Relaxed structures from a DFT study of a neutral Bi atom on Si's site in clean Si(001)-2×1, with its top layer of Ge

They can include metastable forms and reference structures, such as a clean host or a free molecule. Learned potentials proposed many of the starting structures, and made any amorphous part.

A slab (BiGe16H32Si207, net moment 1 μB), relaxed in r2SCAN+rVV10 with the first 64 atoms held:
256
Lattice="15.3748 0 0 0 15.3748 0 0 0 32.5" pbc="T T F"
H 1.133 1.922 6
H 2.711 1.922 6
H 4.977 1.922 6
H 6.554 1.922 6
H 8.82 1.922 6
H 10.398 1.922 6
H 12.664 1.922 6
H 14.242 1.922 6
H 1.133 5.766 6
H 2.711 5.766 6
H 4.977 5.766 6
H 6.554 5.766 6
H 8.82 5.766 6
H 10.398 5.766 6
H 12.664 5.766 6
H 14.242 5.766 6
H 1.133 9.609 6
H 2.711 9.609 6
H 4.977 9.609 6
H 6.554 9.609 6
H 8.82 9.609 6
H 10.398 9.609 6
H 12.664 9.609 6
H 14.242 9.609 6
H 1.133 13.453 6
H 2.711 13.453 6
H 4.977 13.453 6
H 6.554 13.453 6
H 8.82 13.453 6
H 10.398 13.453 6
H 12.664 13.453 6
H 14.242 13.453 6
Si 0 1.922 6.968
Si 3.844 1.922 6.968
Si 7.687 1.922 6.968
Si 11.531 1.922 6.968
Si 0 5.766 6.968
Si 3.844 5.766 6.968
Si 7.687 5.766 6.968
Si 11.531 5.766 6.968
Si 0 9.609 6.968
Si 3.844 9.609 6.968
Si 7.687 9.609 6.968
Si 11.531 9.609 6.968
Si 0 13.453 6.968
Si 3.844 13.453 6.968
Si 7.687 13.453 6.968
Si 11.531 13.453 6.968
Si 0 0 8.327
Si 3.844 0 8.327
Si 7.687 0 8.327
Si 11.531 0 8.327
Si 0 3.844 8.327
Si 3.844 3.844 8.327
Si 7.687 3.844 8.327
Si 11.531 3.844 8.327
Si 0 7.687 8.327
Si 3.844 7.687 8.327
Si 7.687 7.687 8.327
Si 11.531 7.687 8.327
Si 0 11.531 8.327
Si 3.844 11.531 8.327
Si 7.687 11.531 8.327
Si 11.531 11.531 8.327
Si 1.922 0 9.682
Si 5.766 0 9.687
Si 9.609 0 9.681
Si 13.453 0 9.687
Si 1.922 3.844 9.681
Si 5.766 3.844 9.687
Si 9.609 3.844 9.681
Si 13.453 3.844 9.687
Si 1.922 7.687 9.682
Si 5.766 7.687 9.687
Si 9.609 7.687 9.682
Si 13.453 7.688 9.687
Si 1.922 11.531 9.681
Si 5.766 11.531 9.687
Si 9.609 11.531 9.681
Si 13.453 11.531 9.687
Si 1.922 1.922 11.038
Si 5.766 1.922 11.047
Si 9.609 1.922 11.038
Si 13.453 1.922 11.048
Si 1.922 5.765 11.038
Si 5.766 5.765 11.047
Si 9.609 5.765 11.037
Si 13.453 5.765 11.048
Si 1.922 9.609 11.037
Si 5.766 9.609 11.047
Si 9.609 9.609 11.038
Si 13.453 9.609 11.048
Si 1.922 13.453 11.038
Si 5.766 13.453 11.047
Si 9.609 13.453 11.037
Si 13.451 13.453 11.047
Si 0.006 1.922 12.402
Si 3.839 1.922 12.4
Si 7.693 1.921 12.401
Si 11.525 1.922 12.402
Si 0.006 5.765 12.402
Si 3.838 5.765 12.401
Si 7.693 5.765 12.401
Si 11.524 5.765 12.402
Si 0.007 9.609 12.402
Si 3.839 9.61 12.4
Si 7.693 9.609 12.402
Si 11.525 9.61 12.402
Si 0.004 13.452 12.399
Si 3.839 13.453 12.401
Si 7.693 13.453 12.401
Si 11.523 13.454 12.401
Si 3.834 0.001 13.76
Si 7.694 0 13.761
Si 11.518 0 13.761
Si 0.011 3.843 13.761
Si 3.838 3.844 13.76
Si 7.701 3.843 13.76
Si 11.525 3.844 13.762
Si 0.006 7.687 13.76
Si 3.831 7.688 13.758
Si 7.694 7.687 13.761
Si 11.518 7.688 13.761
Si 0.011 11.532 13.759
Si 3.839 11.531 13.76
Si 7.7 11.531 13.76
Si 11.523 11.533 13.761
Si 0.007 15.373 13.759
Si 5.764 0 15.102
Si 9.605 0.001 15.141
Si 13.449 0 15.097
Si 1.926 3.843 15.138
Si 5.771 3.842 15.099
Si 9.613 3.843 15.141
Si 13.456 3.843 15.103
Si 1.919 7.688 15.137
Si 5.761 7.688 15.099
Si 9.605 7.687 15.141
Si 13.448 7.686 15.1
Si 1.926 11.535 15.135
Si 5.771 11.532 15.101
Si 9.611 11.532 15.141
Si 13.455 11.531 15.099
Si 1.92 15.372 15.135
Si 5.765 5.765 16.448
Si 13.446 9.608 16.449
Si 13.458 13.454 16.448
Si 1.918 1.918 16.501
Si 5.771 1.922 16.454
Si 9.611 1.922 16.51
Si 13.451 1.919 16.451
Si 1.92 5.765 16.505
Si 9.611 5.765 16.508
Si 13.45 5.767 16.453
Si 1.915 9.613 16.499
Si 5.766 9.609 16.451
Si 9.607 9.609 16.508
Si 1.931 13.454 16.507
Si 5.771 13.453 16.455
Si 9.61 13.454 16.509
Si 3.87 1.91 17.828
Si 7.663 1.923 17.846
Si 11.561 1.92 17.842
Si 15.346 1.921 17.835
Si 3.873 5.764 17.835
Si 7.657 5.765 17.835
Si 11.558 5.765 17.845
Si 15.345 5.764 17.836
Si 3.865 9.619 17.826
Si 7.657 9.61 17.842
Si 11.555 9.603 17.842
Si 15.34 9.612 17.831
Si 3.882 13.453 17.846
Si 7.661 13.456 17.845
Si 11.564 13.458 17.832
Si 15.354 13.457 17.832
Si 3.921 0.001 19.207
Si 7.678 0.001 19.21
Si 15.355 0 19.195
Si 3.854 3.831 19.182
Si 11.559 3.842 19.202
Si 15.298 3.841 19.194
Si 7.632 3.851 19.202
Si 3.885 7.698 19.179
Si 7.664 7.684 19.197
Si 11.58 7.684 19.211
Si 15.329 7.691 19.188
Si 3.879 11.528 19.205
Si 7.628 11.531 19.203
Si 11.566 11.535 19.184
Si 15.319 11.536 19.188
Si 11.601 15.372 19.2
Si 1.924 7.692 20.45
Si 1.953 -0.001 20.463
Si 9.646 0.014 20.482
Si 1.888 3.835 20.456
Si 9.59 3.843 20.479
Si 9.616 7.676 20.495
Si 1.903 11.531 20.463
Si 9.6 11.541 20.452
Si 13.487 0.006 20.643
Si 5.731 3.812 20.622
Si 5.774 7.723 20.614
Si 13.438 11.542 20.63
Si 5.808 0.004 20.658
Si 13.429 3.842 20.655
Si 13.467 7.679 20.651
Si 5.752 11.528 20.66
Si 1.927 1.919 21.809
Si 9.686 1.934 21.819
Si 9.714 5.749 21.821
Si 1.858 5.767 21.778
Si 1.925 9.606 21.8
Si 9.631 9.624 21.795
Si 1.931 13.453 21.804
Si 9.626 13.451 21.808
Si 5.553 5.775 21.914
Si 13.435 1.916 22.043
Si 13.469 9.621 22.011
Si 13.464 13.456 22.028
Si 5.779 1.926 22.066
Si 13.41 5.766 22.056
Si 5.774 9.603 22.064
Si 5.78 13.454 22.052
Si 3.77 1.791 23.32
Si 7.825 1.925 23.289
Si 11.461 1.948 23.341
Si 0.067 2.049 23.294
Si 0.038 5.633 23.295
Si 3.666 5.899 23.292
Si 3.761 9.474 23.311
Si 11.485 9.516 23.291
Si 0.078 9.741 23.299
Si 7.801 9.796 23.303
Si 0.084 13.327 23.3
Si 7.783 13.294 23.312
Si 3.775 13.581 23.31
Si 11.477 13.599 23.308
Si 11.449 5.729 23.378
Bi 7.651 5.629 23.578
Ge 0.935 0.006 24.115
Ge 2.865 3.828 24.117
Ge 0.912 7.681 24.111
Ge 2.907 11.532 24.115
Ge 10.614 11.558 24.125
Ge 8.73 15.291 24.11
Ge 8.882 7.918 24.251
Ge 8.83 3.499 24.847
Ge 11.086 0.053 24.875
Ge 0.487 3.841 24.911
Ge 11.367 3.815 24.912
Ge 3.292 7.685 24.925
Ge 11.24 7.677 24.891
Ge 0.529 11.533 24.912
Ge 8.229 11.546 24.946
Ge 3.315 15.369 24.924

A slab (BiGe16H32Si207, net moment 1 μB), relaxed in r2SCAN+rVV10 with the first 64 atoms held:
256
Lattice="15.3748 0 0 0 15.3748 0 0 0 32.5" pbc="T T F"
H 1.133 1.922 6
H 2.711 1.922 6
H 4.977 1.922 6
H 6.554 1.922 6
H 8.82 1.922 6
H 10.398 1.922 6
H 12.664 1.922 6
H 14.242 1.922 6
H 1.133 5.766 6
H 2.711 5.766 6
H 4.977 5.766 6
H 6.554 5.766 6
H 8.82 5.766 6
H 10.398 5.766 6
H 12.664 5.766 6
H 14.242 5.766 6
H 1.133 9.609 6
H 2.711 9.609 6
H 4.977 9.609 6
H 6.554 9.609 6
H 8.82 9.609 6
H 10.398 9.609 6
H 12.664 9.609 6
H 14.242 9.609 6
H 1.133 13.453 6
H 2.711 13.453 6
H 4.977 13.453 6
H 6.554 13.453 6
H 8.82 13.453 6
H 10.398 13.453 6
H 12.664 13.453 6
H 14.242 13.453 6
Si 0 1.922 6.968
Si 3.844 1.922 6.968
Si 7.687 1.922 6.968
Si 11.531 1.922 6.968
Si 0 5.766 6.968
Si 3.844 5.766 6.968
Si 7.687 5.766 6.968
Si 11.531 5.766 6.968
Si 0 9.609 6.968
Si 3.844 9.609 6.968
Si 7.687 9.609 6.968
Si 11.531 9.609 6.968
Si 0 13.453 6.968
Si 3.844 13.453 6.968
Si 7.687 13.453 6.968
Si 11.531 13.453 6.968
Si 0 0 8.327
Si 3.844 0 8.327
Si 7.687 0 8.327
Si 11.531 0 8.327
Si 0 3.844 8.327
Si 3.844 3.844 8.327
Si 7.687 3.844 8.327
Si 11.531 3.844 8.327
Si 0 7.687 8.327
Si 3.844 7.687 8.327
Si 7.687 7.687 8.327
Si 11.531 7.687 8.327
Si 0 11.531 8.327
Si 3.844 11.531 8.327
Si 7.687 11.531 8.327
Si 11.531 11.531 8.327
Si 1.922 0 9.682
Si 5.766 0 9.687
Si 9.609 0 9.682
Si 13.453 0.001 9.686
Si 1.922 3.844 9.682
Si 5.765 3.844 9.687
Si 9.609 3.844 9.682
Si 13.453 3.844 9.687
Si 1.922 7.687 9.682
Si 5.766 7.687 9.687
Si 9.609 7.687 9.682
Si 13.453 7.687 9.687
Si 1.922 11.531 9.682
Si 5.765 11.531 9.686
Si 9.609 11.531 9.682
Si 13.453 11.53 9.686
Si 1.922 1.922 11.038
Si 5.766 1.922 11.047
Si 9.61 1.922 11.038
Si 13.453 1.923 11.049
Si 1.922 5.766 11.038
Si 5.766 5.766 11.048
Si 9.609 5.766 11.038
Si 13.453 5.766 11.048
Si 1.922 9.609 11.038
Si 5.765 9.609 11.047
Si 9.609 9.609 11.038
Si 13.453 9.609 11.048
Si 1.922 13.453 11.038
Si 5.766 13.453 11.046
Si 9.609 13.453 11.038
Si 13.453 13.453 11.043
Si 0.006 1.922 12.403
Si 3.839 1.922 12.401
Si 7.693 1.921 12.401
Si 11.525 1.922 12.403
Si 0.006 5.765 12.402
Si 3.838 5.766 12.402
Si 7.693 5.765 12.402
Si 11.526 5.766 12.402
Si 0.006 9.609 12.403
Si 3.838 9.61 12.401
Si 7.693 9.609 12.401
Si 11.525 9.609 12.403
Si 0.003 13.452 12.398
Si 3.839 13.453 12.4
Si 7.692 13.453 12.4
Si 11.528 13.454 12.398
Si 3.834 0 13.76
Si 7.693 -0.001 13.76
Si 0.011 3.844 13.762
Si 3.837 3.844 13.761
Si 7.7 3.843 13.761
Si 11.525 3.845 13.762
Si 0.006 7.686 13.762
Si 3.832 7.688 13.761
Si 7.694 7.687 13.761
Si 11.52 7.687 13.762
Si 0.008 11.533 13.759
Si 3.838 11.532 13.76
Si 7.698 11.531 13.76
Si 11.527 11.534 13.758
Si 0.004 15.372 13.758
Si 11.523 15.373 13.759
Si 13.451 0 15.103
Si 1.926 3.843 15.139
Si 5.769 3.842 15.101
Si 9.612 3.843 15.14
Si 13.456 3.844 15.104
Si 1.919 7.688 15.14
Si 5.762 7.689 15.101
Si 9.605 7.688 15.139
Si 13.45 7.687 15.104
Si 1.923 11.536 15.133
Si 5.768 11.533 15.103
Si 9.614 11.537 15.133
Si 13.455 11.531 15.102
Si 1.917 15.369 15.133
Si 5.763 15.373 15.103
Si 9.608 15.37 15.133
Si 5.766 5.766 16.449
Si 1.915 1.915 16.497
Si 5.767 1.921 16.454
Si 9.619 1.915 16.497
Si 13.456 1.922 16.456
Si 1.921 5.765 16.509
Si 9.61 5.766 16.509
Si 13.453 5.766 16.456
Si 1.913 9.616 16.497
Si 5.764 9.61 16.454
Si 9.616 9.616 16.497
Si 13.45 9.609 16.456
Si 1.926 13.453 16.507
Si 5.766 13.453 16.457
Si 9.606 13.453 16.507
Si 13.453 13.453 16.453
Si 3.862 1.903 17.826
Si 7.672 1.907 17.827
Si 11.56 1.918 17.839
Si 15.35 1.923 17.842
Si 3.876 5.767 17.839
Si 7.655 5.764 17.839
Si 11.558 5.768 17.843
Si 15.348 5.764 17.843
Si 3.859 9.624 17.827
Si 7.669 9.628 17.826
Si 11.555 9.608 17.842
Si 15.345 9.613 17.839
Si 3.874 13.454 17.846
Si 7.657 13.452 17.846
Si 11.556 13.455 17.835
Si 15.35 13.451 17.835
Si 3.904 -0.001 19.212
Si 7.662 0 19.207
Si 3.843 3.827 19.175
Si 7.665 3.83 19.184
Si 11.563 3.843 19.194
Si 15.321 3.844 19.207
Si 3.866 7.702 19.184
Si 7.688 7.704 19.175
Si 11.585 7.687 19.207
Si 15.343 7.689 19.194
Si 3.87 11.532 19.207
Si 7.627 11.533 19.212
Si 11.554 11.535 19.193
Si 15.318 11.534 19.199
Si 11.588 15.371 19.199
Si 15.351 15.371 19.192
Si 9.629 0.001 20.477
Si 5.747 3.668 20.547
Si 1.905 3.839 20.492
Si 9.609 3.842 20.487
Si 1.922 7.69 20.487
Si 9.626 7.693 20.493
Si 5.784 7.864 20.547
Si 1.902 11.531 20.477
Si 9.593 11.537 20.475
Si 1.938 15.369 20.474
Si 13.432 3.841 20.644
Si 13.474 7.691 20.644
Si 13.428 11.541 20.633
Si 13.478 15.365 20.633
Si 5.741 11.546 20.662
Si 5.79 15.36 20.662
Si 1.914 1.912 21.816
Si 9.622 1.92 21.817
Si 1.865 5.768 21.825
Si 9.665 5.764 21.826
Si 1.909 9.611 21.817
Si 9.617 9.619 21.817
Si 1.921 13.451 21.817
Si 9.611 13.455 21.817
Si 13.453 1.907 22.017
Si 13.453 5.766 22.03
Si 13.454 9.624 22.017
Si 13.453 13.453 22.035
Si 5.772 1.882 22.084
Si 5.76 9.649 22.084
Si 5.766 13.453 22.055
Bi 5.766 5.765 22.177
Si 3.742 1.803 23.324
Si 11.472 1.779 23.293
Si 0.059 2.023 23.294
Si 7.797 2.046 23.326
Si 0.037 5.633 23.32
Si 11.494 5.898 23.32
Si 3.735 9.484 23.326
Si 11.472 9.507 23.295
Si 7.79 9.728 23.324
Si 0.06 9.751 23.293
Si 0.073 13.318 23.305
Si 7.767 13.314 23.313
Si 3.765 13.591 23.312
Si 11.459 13.587 23.305
Si 8.042 5.606 23.528
Si 3.489 5.923 23.527
Ge 2.895 11.549 24.12
Ge 10.605 11.544 24.125
Ge 0.926 15.361 24.126
Ge 8.636 15.356 24.121
Ge 2.787 3.785 24.22
Ge 10.691 3.829 24.161
Ge 0.84 7.701 24.164
Ge 8.741 7.745 24.223
Ge 3.302 0 24.925
Ge 11.012 0.001 24.913
Ge 0.404 3.806 24.924
Ge 11.125 7.724 24.924
Ge 0.52 11.529 24.914
Ge 8.229 11.53 24.925
Ge 8.343 3.74 25.041
Ge 3.19 7.79 25.042

A slab (BiGe16H32Si207, net moment 1 μB), relaxed in r2SCAN+rVV10 with the first 64 atoms held:
256
Lattice="15.3748 0 0 0 15.3748 0 0 0 32.5" pbc="T T F"
H 1.133 1.922 6
H 2.711 1.922 6
H 4.977 1.922 6
H 6.554 1.922 6
H 8.82 1.922 6
H 10.398 1.922 6
H 12.664 1.922 6
H 14.242 1.922 6
H 1.133 5.766 6
H 2.711 5.766 6
H 4.977 5.766 6
H 6.554 5.766 6
H 8.82 5.766 6
H 10.398 5.766 6
H 12.664 5.766 6
H 14.242 5.766 6
H 1.133 9.609 6
H 2.711 9.609 6
H 4.977 9.609 6
H 6.554 9.609 6
H 8.82 9.609 6
H 10.398 9.609 6
H 12.664 9.609 6
H 14.242 9.609 6
H 1.133 13.453 6
H 2.711 13.453 6
H 4.977 13.453 6
H 6.554 13.453 6
H 8.82 13.453 6
H 10.398 13.453 6
H 12.664 13.453 6
H 14.242 13.453 6
Si 0 1.922 6.968
Si 3.844 1.922 6.968
Si 7.687 1.922 6.968
Si 11.531 1.922 6.968
Si 0 5.766 6.968
Si 3.844 5.766 6.968
Si 7.687 5.766 6.968
Si 11.531 5.766 6.968
Si 0 9.609 6.968
Si 3.844 9.609 6.968
Si 7.687 9.609 6.968
Si 11.531 9.609 6.968
Si 0 13.453 6.968
Si 3.844 13.453 6.968
Si 7.687 13.453 6.968
Si 11.531 13.453 6.968
Si 0 0 8.327
Si 3.844 0 8.327
Si 7.687 0 8.327
Si 11.531 0 8.327
Si 0 3.844 8.327
Si 3.844 3.844 8.327
Si 7.687 3.844 8.327
Si 11.531 3.844 8.327
Si 0 7.687 8.327
Si 3.844 7.687 8.327
Si 7.687 7.687 8.327
Si 11.531 7.687 8.327
Si 0 11.531 8.327
Si 3.844 11.531 8.327
Si 7.687 11.531 8.327
Si 11.531 11.531 8.327
Si 1.922 0 9.682
Si 5.765 0 9.687
Si 9.609 0 9.682
Si 13.453 0.001 9.686
Si 1.922 3.844 9.682
Si 5.766 3.844 9.687
Si 9.609 3.844 9.682
Si 13.453 3.844 9.687
Si 1.922 7.687 9.682
Si 5.765 7.687 9.687
Si 9.609 7.687 9.682
Si 13.453 7.687 9.687
Si 1.922 11.531 9.682
Si 5.766 11.531 9.687
Si 9.609 11.531 9.682
Si 13.453 11.53 9.686
Si 1.922 1.922 11.038
Si 5.766 1.922 11.047
Si 9.609 1.922 11.038
Si 13.453 1.923 11.049
Si 1.922 5.765 11.038
Si 5.766 5.766 11.047
Si 9.609 5.766 11.038
Si 13.453 5.766 11.048
Si 1.922 9.609 11.038
Si 5.766 9.609 11.047
Si 9.609 9.609 11.038
Si 13.453 9.608 11.049
Si 1.922 13.453 11.038
Si 5.766 13.453 11.046
Si 9.609 13.453 11.038
Si 13.453 13.453 11.043
Si 0.006 1.922 12.403
Si 3.838 1.922 12.401
Si 7.693 1.921 12.401
Si 11.525 1.923 12.403
Si 0.005 5.765 12.402
Si 3.838 5.766 12.402
Si 7.693 5.765 12.402
Si 11.526 5.766 12.402
Si 0.006 9.609 12.403
Si 3.838 9.61 12.401
Si 7.693 9.609 12.401
Si 11.525 9.609 12.403
Si 0.003 13.453 12.398
Si 3.839 13.453 12.4
Si 7.692 13.453 12.4
Si 11.528 13.453 12.398
Si 3.838 0 13.76
Si 7.698 -0.001 13.76
Si 0.006 3.844 13.762
Si 3.832 3.844 13.761
Si 7.694 3.843 13.761
Si 11.52 3.845 13.762
Si 0.011 7.686 13.762
Si 3.837 7.688 13.761
Si 7.7 7.687 13.761
Si 11.525 7.687 13.762
Si 0.004 11.533 13.758
Si 3.833 11.532 13.76
Si 7.693 11.531 13.76
Si 11.523 11.533 13.759
Si 0.009 15.373 13.759
Si 11.527 15.373 13.758
Si 13.455 0 15.103
Si 1.919 3.844 15.14
Si 5.762 3.842 15.101
Si 9.605 3.843 15.14
Si 13.45 3.844 15.104
Si 1.926 7.688 15.14
Si 5.769 7.689 15.101
Si 9.612 7.687 15.14
Si 13.456 7.687 15.104
Si 1.917 11.537 15.133
Si 5.763 11.533 15.102
Si 9.608 11.536 15.133
Si 13.451 11.531 15.103
Si 1.923 15.37 15.133
Si 5.768 15.373 15.102
Si 9.614 15.369 15.133
Si 5.766 5.766 16.45
Si 1.912 1.915 16.497
Si 5.764 1.921 16.453
Si 9.616 1.914 16.497
Si 13.45 1.922 16.455
Si 1.921 5.766 16.509
Si 9.61 5.765 16.509
Si 13.453 5.766 16.456
Si 1.915 9.617 16.497
Si 5.767 9.61 16.453
Si 9.619 9.616 16.497
Si 13.456 9.609 16.455
Si 1.925 13.453 16.507
Si 5.766 13.453 16.458
Si 9.606 13.453 16.507
Si 13.453 13.453 16.453
Si 3.859 1.907 17.827
Si 7.669 1.903 17.826
Si 11.556 1.923 17.843
Si 15.345 1.918 17.84
Si 3.876 5.764 17.839
Si 7.655 5.767 17.839
Si 11.558 5.763 17.843
Si 15.348 5.768 17.843
Si 3.862 9.628 17.825
Si 7.672 9.624 17.827
Si 11.561 9.613 17.839
Si 15.35 9.608 17.842
Si 3.873 13.453 17.846
Si 7.658 13.453 17.846
Si 11.556 13.451 17.835
Si 15.35 13.455 17.835
Si 3.869 0 19.207
Si 3.866 3.829 19.184
Si 7.689 3.827 19.175
Si 11.585 3.844 19.207
Si 15.343 3.842 19.194
Si 3.842 7.704 19.175
Si 7.665 7.702 19.184
Si 11.563 7.689 19.194
Si 15.321 7.687 19.207
Si 3.904 11.533 19.211
Si 7.662 11.532 19.207
Si 11.589 11.534 19.199
Si 15.352 11.535 19.193
Si 7.627 15.373 19.212
Si 11.554 15.371 19.193
Si 15.317 15.371 19.2
Si 1.902 0.001 20.477
Si 5.785 3.666 20.547
Si 1.922 3.842 20.487
Si 9.626 3.838 20.493
Si 1.905 7.694 20.493
Si 9.609 7.69 20.487
Si 5.746 7.865 20.546
Si 1.938 11.537 20.474
Si 9.63 11.53 20.477
Si 9.593 15.37 20.475
Si 13.474 3.84 20.645
Si 13.432 7.691 20.645
Si 13.478 11.541 20.634
Si 13.428 15.364 20.634
Si 5.791 11.547 20.66
Si 5.74 15.359 20.661
Si 1.908 1.921 21.819
Si 9.615 1.912 21.819
Si 1.868 5.764 21.824
Si 9.663 5.768 21.824
Si 1.915 9.62 21.819
Si 9.623 9.611 21.819
Si 1.922 13.455 21.815
Si 9.61 13.451 21.815
Si 13.453 1.907 22.018
Si 13.453 5.765 22.03
Si 13.453 9.624 22.018
Si 13.453 13.453 22.036
Si 5.759 1.881 22.084
Si 5.772 9.65 22.084
Si 5.765 13.453 22.054
Bi 5.765 5.766 22.174
Si 0.059 1.776 23.295
Si 7.787 1.799 23.325
Si 3.735 2.049 23.325
Si 11.472 2.027 23.296
Si 11.492 5.635 23.32
Si 0.039 5.895 23.319
Si 0.059 9.504 23.297
Si 7.796 9.481 23.326
Si 3.743 9.733 23.325
Si 11.472 9.754 23.295
Si 3.764 13.317 23.312
Si 11.458 13.322 23.304
Si 0.074 13.583 23.304
Si 7.767 13.587 23.311
Si 3.492 5.612 23.526
Si 8.039 5.919 23.526
Ge 0.927 11.54 24.126
Ge 8.634 11.545 24.121
Ge 2.897 15.36 24.119
Ge 10.604 15.365 24.124
Ge 0.842 3.825 24.161
Ge 8.736 3.78 24.225
Ge 10.687 7.705 24.158
Ge 2.793 7.75 24.222
Ge 11.122 3.811 24.925
Ge 0.409 7.719 24.924
Ge 3.303 11.535 24.926
Ge 11.009 11.534 24.913
Ge 0.522 15.371 24.912
Ge 8.228 15.37 24.924
Ge 3.192 3.745 25.04
Ge 8.338 7.786 25.04
